HSE06-D3(BJ)//r2SCAN+rVV10 with a ωB97M-V cluster correction gives the etch step (*Si)Ge(OH)3 + H2O(g) + H2O(g) → *SiH + Ge(OH)4(g) + H2O(g) (H2O breaking the last Ge-Si back bond, with a second H2O as the proton's relay; once the site has reacted with 2 H2O) on Si0.5Ge0.5(100)-2×1 with one H saturating the dangling bond of each dimer atom (surface Ge with pre-reaction bonds to O of 1.78, 1.79 and 1.80 Å and to Si of 2.40 Å, of which the 2.40 Å one breaks, lateral cell area 1.22 nm²) (remark: r2SCAN+rVV10 missed its lab check on barriers; one random arrangement of the alloy; the relay never takes the proton) an activation energy Ea with respect to the adsorbed reactant state of 2.09 eV and a TS energy relative to isolated reactants of 1.20 eV.
HSE06-D3(BJ)//r2SCAN+rVV10 with a ωB97M-V cluster correction predicts that the reaction Ga(C2H5)3(g) → Ga(C2H5)2* + C2H5* (dissociative adsorption) at two bonded surface atoms (bare Ge and bare Ge) on otherwise H-covered Ge(110) (1.36 nm² cell) (remark: r2SCAN+rVV10 missed its lab check on barriers; a lower path may exist) has an energy barrier measured from the adsorbed state of 0.25 eV, an ETS relative to separated reactants of -0.60 eV, a reverse activation energy of 1.70 eV and an overall kinetic barrier (largest cumulative energy climb between any state and a later one) of 0.25 eV.